PBEsol ΔSCF on r²SCAN+rVV10 geometries run on (0001) face of ruthenium with 25% of its hcp hollows filled by oxygen in a 2×2 superstructure, surface Ru atom (bonded to 9 Ru, and to Cl of the adsorbate; 1.2 Å below the adsorbate-free surface's top heavy atom) beside intact adsorbed MoOCl4, adsorbed at a surface density of 0.99 × 10¹⁴ per cm² (remark: its lab check passed, but had no case like this; at best metastable, as a reacted form is lower) finished: Fermi-referenced Ru 3d5/2 XPS binding energy calibrated to a single measured peak = 279.70 eV, Ru 3d5/2 chemical shift referenced to the substrate's own Ru 3d5/2 line = -0.29 eV